Calculated properties

At the r2SCAN meta-GGA level, neutral helium in an interstitial position (He<sub>i</sub>) in Pt<sub>5</sub>Mg<sub>2</sub>Sb (space group Pbam) (32-atom cell, chemical potentials of the pure elements) shows a defect formation energy of 3.26 eV.
At the r2SCAN+D3(BJ) level, VSn4Se10 (space group C2/m) shows a density of states within about 0.4 eV of the Fermi level of 0.275 states/eV per atom, a spin polarisation near the Fermi level of 49.30 % and a largest spin moment on one atom of 1.289 μB.
According to r2SCAN+D3(BJ)-ATM, a (010) slab of Zn<sub>3</sub>Pd<sub>2</sub>Sr<sub>2</sub> (space group C2/m) (10.3-Å-thick slab) has a surface energy of 1.09 J/m².
According to DFT (PBEsol), a neutral phosphorus vacancy defect (Va<sub>P</sub>) in ZnPVO<sub>5</sub> (space group C2/c) (32-atom cell, chemical potentials of the pure elements) has a defect formation energy of 2.70 eV.
According to HLE17, a (100) slab of Ag<sub>2</sub>SrTe<sub>2</sub> (space group I4/mmm) (4.2-Å-thick slab) has a theoretical smallest direct gap of 1.212 eV.
According to r2SCAN meta-GGA, MnAu2Al (space group P63/mmc) has a lattice constant a of 4.357 Å and a lattice constant c of 8.448 Å.
According to MS0, a (100) film of TaAsO5 (about 10 Å thick (on the ordered crystal's own axes)) has an electron affinity of 5.35 eV.
According to r2SCAN meta-GGA, the (101) surface of MgZr4Rh5 (space group P4/mmm) (12.7 Å film) has a mean distance to the nearest neighbour of 2.678 Å, a distance between the film's outermost nuclei of 12.21 Å and a shortest distance between two atoms of 2.517 Å.
According to DFT (PBEsol), a slab model of the (001) surface of AlNi<sub>4</sub> (t ≈ 7 Å, outermost Al atoms replaced with In) has a net moment of 0.24 μB per atom.
According to DFT (PBEsol), a (11-20) slab of Sn<sub>2</sub>Pt<sub>4</sub>YCa (space group P-6m2) (9.0-Å-thick slab) has a theoretical band gap of 0.00 eV.
At the r2SCAN+SOC level, the (001) surface of Ta4Nb (space group I4/m) (9.8 Å film) shows a work function of 3.69 eV.
According to SG4, In substituting for Pd in YPdAl5 (space group P4/mmm) (1 in 4) has a density of states within about 0.4 eV of the Fermi level of 0.353 states/eV per atom.
According to r2SCAN+D3(BJ)-ATM, La<sub>2</sub>Be<sub>2</sub>O<sub>5</sub> (space group C2/c) has a theoretical widest gap near the Fermi level of 4.442 eV and a theoretical gap between filled and empty levels of 4.442 eV.
At the DFT (PBEsol) level, Ta4ZnGaC2 (space group P-6m2) shows an elastic constant C33 of 301.5 GPa, an elastic constant C44 of 131.9 GPa, a Poisson's ratio (Hill average) of 0.254, a longitudinal speed of sound in a polycrystal of 5.231 km/s, a transverse speed of sound in a polycrystal of 3.005 km/s and an elastic Debye temperature of 412.0 K.
According to r2SCAN meta-GGA, a (110) slab of rocksalt americium phosphide (6.0-Å-thick slab) has a work function of 3.43 eV.
According to DFT (PBEsol), Ga<sub>4</sub>Mo<sub>2</sub>Zr (space group I4/mmm) has a volume of 15.8 Å³ per atom.
At the MACE-MPA-0 (machine-learned potential) level, InAu<sub>2</sub>Mg<sub>4</sub> (space group R-3m) shows a bulk modulus of 46 GPa.
At the HSE06 hybrid DFT level, the (0001) surface of CmCl3 (space group P63/m) (8.2 Å film) shows a theoretical band gap of 5.49 eV.
According to r2SCAN+rVV10, an antimony-on-tungsten substitution (SbW) in wolframite-type nickel tungstate (site fraction 1/4) (remark: not the ground state; doubtful: it includes the strain energy of another functional's geometry) has a substitution energy of 4.38 eV.
At the DFT (PBEsol) level, monoclinic Cd3 S1 Se1 Te1 (space group Cc) shows a transverse speed of sound in a polycrystal of 1.649 km/s and an elastic Debye temperature of 180.5 K.
At the PBEsol+SOC level, Fe substituting for Mn in MnRu2Sb (space group Fm-3m) (1 in 8) shows a density of states within about 0.4 eV of the Fermi level of 0.605 states/eV per atom, a net spin moment of the cell of 33.05 μB, a largest spin moment on one atom of 3.517 μB and a largest orbital moment on one atom, in size of 0.072 μB.
According to DFT (PBEsol), the (010) surface of CaBiO3 (space group P21/c) (12.0 Å film) has a surface energy of 0.64 J/m².
At the WC level, a gallium-on-aluminum substitution (GaAl) in Sn<sub>4</sub>Al<sub>2</sub>Sr<sub>3</sub> (space group C2/m) (site fraction 1/6) (remark: doubtful: it includes the strain energy of another functional's geometry) shows a substitution energy of -0.12 eV.
According to r2SCAN+SOC, Cl$_{3}$RbSr(001) (space group Pnma, No. 62) (film 11.4 angstroms in thickness) (remark: doubtful: it includes the strain energy of another functional's geometry) has a surface energy of 0.29 J/m².